Calculated properties

- W3V(110) surface (space group Fm-3m), 4.4 Å film: DFT-LDA (remark: doubtful) electronic density of states near the Fermi level (within about 0.2 eV) 1.163 states/eV per atom
- BeRuSi (space group Fmm2): PBEsol+DMFT maximum long-time d-shell magnetic moment in the paramagnetic phase 0.000 Bohr magnetons, maximum short-time (τ = 0) d-shell moment 1.358 Bohr magnetons
- Co3FeY2Si4 (space group P-4m2), neutral Si monovacancy (next to 2 Co, 2 Fe and 1 Si), 40-atom cell, from the pure elements: SevenNet-l3i5 (machine-learned potential) defect formation enthalpy ΔHf 3.3 eV
- Mg2Pt5Sb (space group Pbam), neutral He interstitial, 32-atom cell, from the pure elements: r2SCAN+SOC (remark: doubtful: it includes the strain energy of another functional's geometry) defect formation enthalpy ΔHf 3.3 eV
- MoUC2 (space group Pnma): HSE06 hybrid DFT electronic density of states near the Fermi level (within about 0.4 eV) 0.496 states/eV per atom
- GaSrSi(11-20) surface (space group P-6m2), 4.2 Å film: r2SCAN+rVV10 surface energy per unit area 1.1 J/m²
- Sc2N(001) surface (space group I41/amd), 9.5 Å film: DFT (PBEsol) surface energy per unit area 1.3 J/m²
- CrMgO3 (space group R-3): r2SCAN meta-GGA formation energy -2.5 eV per atom
- RuLaBa2S6 (space group Fm-3m): r2SCAN meta-GGA (remark: not the ground state) electronic density of states near the Fermi level (within about 0.4 eV) 0.453 states/eV per atom, spin polarisation of the electronic states near the Fermi level -64.74 %
- MoTa2 (space group P-3m1), neutral antisite Ta on the Mo sublattice, 36-atom cell: r2SCAN meta-GGA electronic density of states near the Fermi level (within about 0.4 eV) 0.959 states/eV per atom
- Au4AgMgCa (space group I-4m2): DFT (PBEsol) formation energy -0.5 eV per atom
- CrTaB4 (space group P6/mmm), substitutional Ti impurity at the Cr site, 1 in 4: HSE06 hybrid DFT (remark: doubtful) substitutional energy -2.0 eV
- RuZr5(100) surface (space group C2/m), 5.1 Å film: r2SCAN meta-GGA surface energy per unit area 1.6 J/m²
- zinc(II) selenide(010) surface (space group Pmmn), 18.4 Å film: HSE06 hybrid DFT computed minimum vertical band gap 2.517 eV; vs experimental value: bulk ZnSe (F-43m): band gap 2.67 eV (300 K, direct)
- Al2In2PAs3 (space group Amm2), neutral antisite Al on the P sublattice, 32-atom cell, from the pure elements: r2SCAN meta-GGA defect formation enthalpy ΔHf 3.3 eV
- GaCuU (space group P63/mmc): HSE06 hybrid DFT electronic density of states near the Fermi level (within about 0.2 eV) 0.323 states/eV per atom, spin polarisation of the electronic states near the Fermi level 0.99 %, largest local spin magnetic moment μ_spin 2.381 Bohr magnetons